## amorphous InGaZnO_x (In/Ga/Zn molar ratio 4/1/1), O atom (bonded to 2 In and 1 Ga; 3.32 Å from the defect) at interstitial H (charge +1; as a hydroxyl; nearest metals In at 2.6 Å, Zn at 2.6 Å, In at 2.7 Å, In at 2.8 Å and Ga at 3.2 Å)
DFT (r2SCAN) results
remark: such values missed their lab check; a learned potential made the glass
¹⁷O NMR quadrupolar coupling parameter C_Q: 5.17 MHz
quadrupole asymmetry parameter η: 0.60

## amorphous HfO2 with 6.7 OH per nm², reaction [C4H9S]* + HfCl4 → Cl* + [C4H9S]HfCl3 at a full inhibitor layer of butanethiol (bound by BuSH + OH* → C4H9S* + H2O; 3.3 per nm²), less one molecule per cell,, 1.19 nm² cell, gas at 10 Pa
transition-state theory on r2SCAN+rVV10 results
remark: not checked against measurements; from a constrained structure, not a true saddle; one patch of a glass that a learned potential made; the constraint may raise the top; the separated products may be too high; with estimated vibrations
log₁₀ of the net reaction rate per surface site (s⁻¹) at 150 °C, side reactions ignored: -7.3
log₁₀ of the net reaction rate per surface site (s⁻¹) at 250 °C, side reactions ignored: -2.1
log₁₀ of the net reaction rate per surface site (s⁻¹) at 350 °C, side reactions ignored: 1.3

## an isolated pair of neutral Ba and Pb atoms, lowest electronic state found
scalar-relativistic r2SCAN results
HOMO level at 0.4 Å separation: -5.38 eV
HOMO level at 0.45 Å separation: -4.41 eV
HOMO level at 0.5 Å separation: -4.43 eV
HOMO level at 0.6 Å separation: -5.01 eV
HOMO level at 0.7 Å separation: -2.68 eV
HOMO level at 0.8 Å separation: -3.43 eV

## methylated amorphous SiO2 (a model of SiOCH), with 2.8 Si-CH3 and 1.4 OH per nm², reaction OctPO3H2 → C8H18O3P* + H* (by O-H scission, opening one of the surface's Si-O bonds; OctPO3H2 = octylphosphonic acid), 2.90 nm² cell, gas at 10 Pa
transition-state theory on ωB97M-V//r2SCAN+rVV10 results
remark: r2SCAN+rVV10 missed its lab check on sticking probabilities; one patch of a glass that a learned potential made; the product can fall back, so it assumes a further step that takes 1 s; the slab may have a lower form; with estimated vibrations
log₁₀ of the net reaction rate per surface site (s⁻¹) at 150 °C, side reactions ignored: -14.8
log₁₀ of the net reaction rate per surface site (s⁻¹) at 250 °C, side reactions ignored: -15.0
log₁₀ of the net reaction rate per surface site (s⁻¹) at 350 °C, side reactions ignored: -15.6
log₁₀ of the net reaction rate per surface site (s⁻¹) at 450 °C, side reactions ignored: -15.9

## otherwise clean GaN(10-10) surface, reaction CH3* + H* → CH4(g) (recombinative desorption) at two bonded surface atoms (Ga-CH3 and N-H), 1.32 nm² cell
HSE06-D3(BJ)//r2SCAN+rVV10 results
remark: not checked against measurements
reaction energy including product desorption: 1.75 eV
E_rxn, adsorbed final state, no desorption: 1.45 eV
energy cost of desorbing the gaseous product from the surface: 0.30 eV

## amorphous TiO2 surface bearing 4.1 OH groups per nm², inhibitor layer of aniline (bound by aniline + OH* → C6H6N* + H2O), 1.46 nm² cell
rev-vdW-DF2//r2SCAN+rVV10 results
remark: r2SCAN+rVV10 missed its lab check on layers' densities and losses; one patch of a glass that a learned potential made; the full layer is unfavourable at 200 °C and 100 Pa
differential adsorption reaction energy per molecule, 2 → 2.7 molecules/nm² (negative = exothermic): 0.49 eV
differential adsorption reaction energy per molecule, 2.7 → 3.4 molecules/nm² (negative = exothermic): 0.58 eV

## Mg and Hf co-doped wurtzite GaN (8.33% and 8.33% of cation sites, respectively), stress-free, one quasi-random Ga40Mg4Hf4N48 cell
DFT (r2SCAN) results
remark: the same calculation in HSE06 missed its lab check
calculated electronic band gap (counting any defect levels): 2.3 eV

## anatase TiO2 with 1 Gd for Ti and 1 interstitial H in 8 formula units, lowest arrangement found, stress-free, space group P1, the ideal anatase cell's axes a ≤ b
DFT (PBEsol) results
remark: not checked against measurements; includes local shifts around the defects
mean polar displacement Δ_Ti along a: 0.020 Å
average Ti polar off-centering along b: 0.040 Å
mean Ti polar displacement ⟨u_c⟩: 0.044 Å

## gas-phase dissociation HfF4(thf)⁻ → HfF3(thf) + F⁻, thf: tetrahydrofuran
ωB97M-V//ωB97X-D3(BJ) results
remark: not checked against measurements; the ion is at best metastable; a dipole-bound anion wouldn't show in this basis
0 K dissociation energy: 3.28 eV

## NH2 adsorbed on the bare (110) facet of Mo, coverage 0.89 per nm², intact
r2SCAN+rVV10 results
total Bader charge summed over the adsorbate atoms, net of nuclear charge: -0.53 e
change in work function on adsorption (ΔΦ): -0.33 eV
adsorbate spin magnetic moment from Hirshfeld partitioning (absolute value): 0.00 μB

## gas-phase dissociation BCl2(dmp)⁺ → BCl(dmp) + Cl⁺, dmp: 3-dimethylaminopropyl
ωB97M-V//ωB97X-D3(BJ) results
remark: not checked against measurements
0 K dissociation energy: 9.38 eV

## the reaction AlF* + H* → Al* + HF* on Al-terminated γ-TiAl(110)
rev-vdW-DF2 results
remark: this method puts whole depositions too far uphill
energy change of the surface reaction, each species adsorbed on its own: 2.59 eV

## surface reaction cyclo[C(CH3)(SiH3)CHCHCHCH](ads) → cyclo[C(CH3)(SiH2)CHCHCHCH](ads) + H(ads) on PtSi(011) (Si termination, b < a < c setting)
RPBE//rev-vdW-DF2 results
remark: the barrier may be too low, as DFT didn't follow the whole path
activation barrier relative to the adsorbed reactant: 0.42 eV
energy of the activated complex relative to the reactant in the gas phase: -0.02 eV

## Pca2_1 HfO2:(La,Al) with 6.25% La and 6.25% Al on the cation sublattice and 3.12% charge-compensating V_O on the O sublattice, stress-free, one quasi-random Hf28La2Al2O62 cell
r2SCAN+rVV10 results
remark: the polar phase is strongly distorted
volume/cation: 33.60 Å^3
mean polar shift of the anions from ideal fluorite positions: 0.192 Å

## the reaction SiBrCl2* → SiCl2* + Br* on Si-terminated NbSi2(10-12)
harmonic transition-state theory on r2SCAN+rVV10//rev-vdW-DF2 results
remark: the same calculation in rev-vdW-DF2 missed its lab check on barriers
log₁₀ of the forward rate constant k_f (s⁻¹) at 200 °C: 10.9
log₁₀ of the forward rate constant k_f (s⁻¹) at 300 °C: 11.2
log₁₀ of the forward rate constant k_f (s⁻¹) at 400 °C: 11.4
log10 of the reverse rate constant in s⁻¹ at 300 °C, per site at unit coverages: 6.4

## O interstitial in 3:1:1 (In:Ga:Zn) amorphous In-Ga-Zn oxide, charge -2, as an oxide ion, with O bonded to Ga at 1.92 Å, In at 2.16 Å, In at 2.23 Å
DFT (r2SCAN) results
remark: a learned potential made the glass
highest harmonic wavenumber of the defect with the host atoms frozen: 552 cm^-1
Bader charge on that O atom: -1.30 e

## TiN in Fm-3m, Li migration by the vacancy mechanism, on Ti's site, paired with a vacancy of Ti
PBEsol on r2SCAN geometries results
remark: the same calculation in r2SCAN missed its lab check
E_a for diffusion at constant c_v: 3.50 eV

## third intermediate in the aqueous cleavage of the Hf-O bond of Hf(OH)3-OZr(OH)3 (a cluster model of doped or mixed HfO2) by H2O2 (keeping its O-O bond), 3 further explicit waters, etchant at 1 mol/L, a path on which the metal first binds the new group; at this point: with the bond whole and a new group other than water on the metal
B3LYP-D4/C-PCM results
Hf–O(leaving group) distance: 2.175 Å

## perovskite cell of 8 CaTiO3 units with 1 of its titanium atoms replaced by hafnium, stress-free, space group P1, pseudocubic axes a ≤ b ≤ c, single domain at 0 K and fixed strain
r2SCAN+rVV10 with PBEsol's Born charges and ε∞ results
remark: this method missed its lab check; functionals disagree on how polar it is; the cell is polar, so this may be a frozen ferroelectric's response; r2SCAN+rVV10 overestimates undoped CaTiO3's permittivity
ε_r along a between E = −1 and +1 MV/cm: 164
electric-field-induced polarisation at 1 MV/cm along the stiffer of the ±a directions: 14.04 μC/cm²
volumetric energy density on charging to 1 MV cm⁻¹ in the dielectrically stiffer sense along a: 5.42 J/cm³
a-axis polarisation induced by a field of 1 MV/cm in the more polarisable sense: 14.89 μC/cm²
energy storage density at 1 MV/cm along the a axis, in the softer sense: 5.42 J/cm³

## low-density amorphous structure of InGaZnO4 at 5.53 grams per cubic centimetre, O atom (bonded to 2 In and 2 Ga at 1.90 to 2.26 Å), defect-free, quenched sample 8
r2SCAN with semicore states results
remark: such values missed their lab check; a learned potential made the glass
¹⁷O NMR quadrupolar coupling parameter C_Q: 2.22 MHz

## Ge(111), with one Cl on each top Ge atom, etch step (*Ge)3GeCl + NH3(g) → (*Ge)3Ge(NH2) + HCl(g) (NH3 replacing Cl), 1.25 nm² cell
transition-state theory on rev-vdW-DF2//r2SCAN+rVV10 results
remark: r2SCAN+rVV10 missed its lab check on barriers; other bonds change too
log10 of the forward rate per vacant site (s⁻¹) from the gas at a reactant partial pressure of 1 Torr and 25 °C: -6.4
log10 of the forward rate per vacant site (s⁻¹) from the gas at a reactant partial pressure of 1 Torr and 250 °C: -3.0
log10 of the forward rate per vacant site (s⁻¹) from the gas at a reactant partial pressure of 1 Torr and 600 °C: -1.0
log10 k (k in s⁻¹, reaction from the adsorbed state, 25 °C): 0.5

## PSG with a 1:8 P:Si atomic ratio (modeled as Si32P4O74), reaction P-O + H2 → P-H + H-O of one molecule with one P-O bond, mean over 3 typical bonds
r2SCAN on r2SCAN+rVV10 geometries results
remark: barely checked against measurements; the glass is a bond-switching model; probably about 0.2 eV too low, to judge by coupled cluster on molecules; the H passes by way of another atom; at some sites a higher saddle may lie on the way
transition state energy E_TS (referenced to the free gas and pristine glass): 2.41 eV
activation energy relative to the molecule's lowest-energy state next to the bond: 2.33 eV

## bare Ru(0001), C atom (in C4H4S; bonded to H and C, and to 3 Ru of the surface) of reacted thiophene (rearranged), coverage 0.99 per nm²
r2SCAN on r2SCAN+rVV10 geometries results
remark: other products may be lower
Bader charge on C in the ground state: -0.41 e
final-state Bader charge of C, including the core-hole charge: -1.12 e
ΔN_Bader of the adsorbate (core-hole state minus ground state, overestimates charge transfer): 1.02

## reaction between Al(CH3)2Cl and Co(tmeda)Cl2 giving Al(CH3)2Cl2 and Co(tmeda)Cl on the Al/Co-terminated (110) facet of CoAl (all species adsorbed), tmeda: tetramethylethylenediamine
harmonic transition-state theory on rev-vdW-DF2 results
remark: this method missed its lab check on barriers; a bond is so stretched that an adsorbate may be little more than its pieces; a pose with a barely broken bond is lower; close to its periodic image, so may depend on the cell's size; only an estimate, as no saddle converged; further bonds break past the saddle
log10 of the reverse rate constant in s⁻¹ at 300 °C, per site at unit coverages: -2.5